r2SCAN on HSE06 geometries gives Ta on Hf's site next to Zr on Hf's site in HfO2 in Pca21 (charge 0, spin 1/2, about C1 symmetry, nucleus: Hf with 7 O at 2.04 to 2.26 Å, 3.38 Å from the atom with the most spin) (remark: the electron may be partly the host's own) a net unpaired spin inside the atomic Voronoi polyhedron of 0.008 electrons.
DD-PBE0 on HSE06 geometries gives silver substituting for silicon in zinc blende SiGe (an ordered alloy, charge -2, spin 1/2, about C1 symmetry, nucleus: Si with 4 Ge at 2.40 to 2.41 Å, 6.01 Å from the atom with the most spin) a net unpaired spin inside the atomic Voronoi polyhedron of 0.038 electrons.
r2SCAN on HSE06 geometries predicts that technetium substituting for zirconium in monoclinic zirconia (charge 0, spin 3/2, about C1 symmetry, nucleus: Zr with 7 O at 2.05 to 2.26 Å, 3.19 Å from the atom with the most spin) has a net unpaired spin inside the atomic Voronoi polyhedron of 0.004 electrons.
PBEsol on HSE06 geometries predicts that a defect pair of carbon substituting for oxygen and fluorine substituting for oxygen in α-alumina in R-3c, No. 167 (charge 0, spin 1/2, about C1 symmetry, nucleus: F with 2 Al at 1.84 to 1.90 Å, part of the defect, 2.71 Å from the atom with the most spin) has a net unpaired spin inside the atomic Voronoi polyhedron of 0.002 electrons.
r2SCAN on HSE06 geometries gives a defect pair of a gallium substitutional and a sulfur substitutional in silicon-I (charge 0, spin 1/2, about C3v symmetry, nucleus: Si with 4 Si at 2.36 Å, 5.88 Å from the atom with the most spin, mean of 3 alike) (remark: probably depends on the cell's size) a net unpaired spin inside the atomic Voronoi polyhedron of 0.005 electrons.
HSE06 predicts that a defect pair of sulfur substituting for carbon and titanium substituting for silicon in 4H-silicon carbide (4H polytype, charge 0, spin 1, on the quasi-cubic site of C and the quasi-cubic site of Si, about C3v symmetry, nucleus: Ti with 4 C at 2.05 to 2.50 Å and 1 S at 2.31 Å, part of the defect and with the most spin) has a net unpaired spin inside the atomic Voronoi polyhedron of 1.242 electrons, a l = 0 projected spin population in the atom's PAW sphere of 0.010 electrons, a N_p↑ − N_p↓ in the atom's PAW sphere of 0.010 electrons and a N_d↑ − N_d↓ in the atom's PAW sphere of 1.110 electrons.
DD-PBE0 on HSE06 geometries predicts that strontium substituting for aluminum in wurtzite aluminum nitride (charge 0, spin 1/2, about Cs symmetry, nucleus: Al with 4 N at 1.85 to 1.90 Å, 1.9 Å from the atom with the most spin, mean of 2 alike) has a net unpaired spin inside the atomic Voronoi polyhedron of -0.005 electrons.
HSE06 gives palladium substituting for gallium in zinc blende gallium phosphide in F-43m, No. 216 (charge 0, spin 3/2, about Td symmetry, nucleus: Ga with 4 P at 2.36 Å, 7.7 Å from the atom with the most spin, mean of 12 alike) (remark: the ground state is unsure) a net unpaired spin inside the atomic Voronoi polyhedron of 0.005 electrons, a N_p↑ − N_p↓ in the atom's PAW sphere of 0.004 electrons and a N_d↑ − N_d↓ in the atom's PAW sphere of 0.001 electrons.
PBEsol on HSE06 geometries predicts that N on O's site next to N on O's site in Si2N2O in Cmc21 (charge +1, spin 1/2, about Cs symmetry, nucleus: Si with 4 N at 1.69 to 1.84 Å, 1.84 Å from the atom with the most spin, mean of 2 alike) has a net unpaired spin inside the atomic Voronoi polyhedron of 0.008 electrons.
r2SCAN on HSE06 geometries predicts that Hf on La's site next to Zr on La's site in hexagonal La2O3 in P-3m1 (charge +1, spin 1/2, about Cs symmetry, nucleus: Hf with 6 O at 2.12 to 2.14 Å, part of the defect, 4.0 Å from the atom with the most spin) (remark: this charge is never the stable one) has a net unpaired spin inside the atomic Voronoi polyhedron of 0.005 electrons.
r2SCAN on HSE06 geometries predicts that molybdenum substituting for titanium in rutile (titanium dioxide) (charge -1, spin 3/2, about D2h symmetry, nucleus: Ti with 6 O at 1.92 to 2.00 Å, 3.56 Å from the atom with the most spin, mean of 4 alike) has a net unpaired spin inside the atomic Voronoi polyhedron of 0.054 electrons.
DD-PBE0 on HSE06 geometries gives chromium substituting for tin in rutile tin dioxide in P4_2/mnm, No. 136 (charge -1, spin 3/2, about D2h symmetry, nucleus: Sn with 6 O at 2.04 to 2.09 Å, 3.15 Å from the atom with the most spin, mean of 2 alike) a net unpaired spin inside the atomic Voronoi polyhedron of 0.005 electrons.
PBEsol on HSE06 geometries gives a defect pair of aluminum substituting for hafnium and fluorine substituting for oxygen in HZO in Pc, No. 7 (polar orthorhombic phase, Hf and Zr in alternate (001) planes, charge +1, spin 1/2, on the O site with 2 Hf and 1 Zr at a mean 2.11 Å, about C1 symmetry, nucleus: F with 1 Hf at 2.08 Å and 1 Zr at 2.21 Å, part of the defect, 2.61 Å from the atom with the most spin) (remark: a lower, rearranged state exists) a net unpaired spin inside the atomic Voronoi polyhedron of 0.005 electrons.
HSE06 gives Os on Mg's site in MgO in Fm-3m (charge -1, spin 1/2, about D4h symmetry, nucleus: Os with 6 O at 2.19 to 2.43 Å, part of the defect and with the most spin) a net unpaired spin inside the atomic Voronoi polyhedron of 0.716 electrons, a l = 0 projected spin population in the atom's PAW sphere of 0.183 electrons, a N_p↑ − N_p↓ in the atom's PAW sphere of 0.003 electrons, a N_d↑ − N_d↓ in the atom's PAW sphere of 0.654 electrons and a f-electron spin density integrated over the atomic PAW sphere of -0.003 electrons.
HSE06 predicts that a defect pair of carbon substituting for phosphorus and cadmium substituting for indium in cubic indium phosphide in F-43m, No. 216 (charge -1, spin 1/2, about C3v symmetry, nucleus: In with 4 P at 2.55 to 2.56 Å, 4.68 Å from the atom with the most spin, mean of 3 alike) has a net unpaired spin inside the atomic Voronoi polyhedron of -0.001 electrons, a l = 0 projected spin population in the atom's PAW sphere of -0.001 electrons, a N_p↑ − N_p↓ in the atom's PAW sphere of -0.002 electrons and a N_d↑ − N_d↓ in the atom's PAW sphere of 0.001 electrons.
PBEsol on HSE06 geometries predicts that chromium substituting for boron in boron nitride in F-43m, No. 216 (charge +1, spin 1, about Td symmetry, nucleus: Cr with 4 N at 1.77 Å, part of the defect and with the most spin) has a net unpaired spin inside the atomic Voronoi polyhedron of 1.838 electrons.